Computed values

Within TM, La substituting for Ba in Ba4BiSe2 in I41/amd (1 in 16) is found to have a mean density of states in a window of roughly ±0.4 eV centred on EF of 0.703 states/eV per atom.
A tin substitutional on chromium (site 1 of 2) in Cr3C2 in Cmcm, No. 63 (substitution level 1/18) was studied in WC, where its mean density of states in a window of roughly ±0.4 eV centred on EF equals 0.764 states/eV per atom.
Nb2Si in I4/mcm, No. 140 was studied in vdW-DF-cx, where its mean density of states in a window of roughly ±0.4 eV centred on EF equals 0.722 states/eV per atom.
Y6RuGa2 in P31m, No. 157 was studied in HSE06 hybrid DFT (remark: doubtful: the average over energy may be far from the value at the Fermi level itself, and can even change the other way), where its mean density of states in a window of roughly ±0.4 eV centred on EF equals 0.720 states/eV per atom.
A selenium substitutional on tellurium (5-fold site) in La4Te7 in Cmm2, No. 35 (substitution level 1/21) was studied in HSE06 hybrid DFT, where its mean density of states in a window of roughly ±0.4 eV centred on EF equals 0.127 states/eV per atom.
A lithium substitutional on nickel in Ni3Si in Pm-3m, No. 221 (substitution level 1/24) was studied in r2SCAN-L, where its mean density of states in a window of roughly ±0.4 eV centred on EF equals 0.547 states/eV per atom.
Within GGA-PBEsol, ScCo2Mg in Cmcm, No. 63 is found to have a mean density of states in a window of roughly ±0.4 eV centred on EF of 1.102 states/eV per atom, a G_VRH of 60.29 GPa, a Young's modulus (Voigt–Reuss–Hill average) of 154.4 GPa, a highest zone-center phonon frequency of the computed cell of 338.1 1/cm, an isotropic Poisson ratio (VRH) of 0.281 and a speed of sound (longitudinal, polycrystalline) of 5.932 km/s.
A niobium substitutional on tantalum (site 1 of 3) in TiTaC2 in P4mm, No. 99 (substitution level 1/12) was studied in GGA-PBEsol, where its mean density of states in a window of roughly ±0.4 eV centred on EF equals 0.286 states/eV per atom.
Within optB86b-vdW, Cr23C6 in Fm-3m, No. 225 is found to have a mean density of states in a window of roughly ±0.4 eV centred on EF of 0.867 states/eV per atom.
Within DFT-LDA, a neutral B interstitial in YZr3Al8 in R3m (36-atom cell) is found to have a mean density of states in a window of roughly ±0.4 eV centred on EF of 0.435 states/eV per atom.
A sheet of WReS3Se was studied in BLYP, where its mean density of states in a window of roughly ±0.4 eV centred on EF equals 0.417 states/eV per atom.
Within mBEEF, Ti5MoSi4 in P4/m is found to have a mean density of states in a window of roughly ±0.4 eV centred on EF of 0.534 states/eV per atom.
SrMg4La5 in P4/mmm, No. 123 was studied in OFR2, where its mean density of states in a window of roughly ±0.4 eV centred on EF equals 1.194 states/eV per atom.
YSc2Pt9 in P4/mmm, No. 123 was studied in HSE06 hybrid DFT, where its mean density of states in a window of roughly ±0.4 eV centred on EF equals 0.535 states/eV per atom.
Within revTPSS, an arsenic substitutional on phosphorus in Hf4FeP in P4/mcc, No. 124 (substitution level 1/4) is found to have a mean density of states in a window of roughly ±0.4 eV centred on EF of 0.901 states/eV per atom.
A phosphorus substitutional on selenium (6-fold site) in Sb10Se3 in R-3m, No. 166 (substitution level 1/12) was studied in DFT-LDA, where its mean density of states in a window of roughly ±0.4 eV centred on EF equals 0.164 states/eV per atom.
Hg substituting for In (site 3 of 3) in Au4In5Sn3 in I-42m (10% Hg) was studied in MS-B86bl, where its mean density of states in a window of roughly ±0.4 eV centred on EF equals 0.326 states/eV per atom.
Zr10Si7 in P-31m, No. 162 was studied in r2SCAN+rVV10, where its mean density of states in a window of roughly ±0.4 eV centred on EF equals 0.562 states/eV per atom.
Within PBEsol+SOC, a palladium substitutional on ruthenium in filled skutterudite NdRu4Sb12 (25% Pd-doped) is found to have a mean density of states in a window of roughly ±0.4 eV centred on EF of 0.576 states/eV per atom, a net spin magnetization integrated over the cell of 3.777 μ_B, a maximum local spin moment of 3.271 μ_B and a largest absolute orbital contribution to an atom's magnetic moment of 2.487 μ_B.
P substituting for Cu in Ca2CuO3 in Immm (1 in 5) was studied in r2SCAN meta-GGA, where its mean density of states in a window of roughly ±0.4 eV centred on EF equals 0.122 states/eV per atom.
Within GGA-PBEsol, a tantalum substitutional on niobium in C14 Laves phase NbCo2 (substitution level 1/12) is found to have a mean density of states in a window of roughly ±0.4 eV centred on EF of 1.464 states/eV per atom, a spin polarization near EF of -5.17 %, a net spin magnetization integrated over the cell of 7.003 μ_B and a maximum local spin moment of 0.445 μ_B.
Within GGA-PBEsol, Sc3PTe in P-1, No. 2 is found to have a mean density of states in a window of roughly ±0.4 eV centred on EF of 0.814 states/eV per atom.
A neutral rhodium-site vacancy in Ba4RhO in P2/m, No. 10 (calculated in a cell of 24 atoms) was studied in r2SCAN meta-GGA, where its mean density of states in a window of roughly ±0.4 eV centred on EF equals 0.722 states/eV per atom.
Within HSE06 hybrid DFT, an indium substitutional on magnesium in MgAlB4 in P6/mmm, No. 191 (substitution level 1/4) is found to have a mean density of states in a window of roughly ±0.4 eV centred on EF of 0.074 states/eV per atom.